| Crystal | Space group | Case | Method | E_surf [J m⁻²] |
|---|---|---|---|---|
| AgCd2GaSe2S2 | Cm | (010) surface, ending in AgCd2GaSe2S2 over AgCd2GaSe2S2 | r2SCAN+rVV10 | 0.35 |